Simulation summary

Cd₄Hg₃S₈Zn [Pm, monoclinic], neutral vacancy on the sulfur sublattice (V(S)) (site 7 of 8), cell size N_atoms = 32 by PBE0 → calculated largest Eg near the Fermi energy 2.523 eV, calculated energy gap between occupied and unoccupied states 2.523 eV
Al₃BNP₃ [Cm, monoclinic] by DFT (r2SCAN) → calculated largest Eg near the Fermi energy 0.558 eV, calculated energy gap between occupied and unoccupied states 0.558 eV
Al₈P₅Sb₃ [Amm2, orthorhombic], germanium substitutional on phosphorus (Ge(P)) (site 1 of 4), 1 out of 20 by hybrid DFT (HSE06) (remark: doubtful: the k-mesh, or the interpolation on it, may be too coarse) → calculated largest Eg near the Fermi energy 1.181 eV
magnesium germanium diphosphide [I4̄2d, tetragonal], rhodium substitutional on magnesium (Rh(Mg)), 12.5% Rh-doped by DFT (r2SCAN) → calculated largest Eg near the Fermi energy 0.518 eV, calculated energy gap between occupied and unoccupied states 0.000 eV; vs experiment: undoped MgGeP2 (sphalerite, F-43m): band gap = 2.0 eV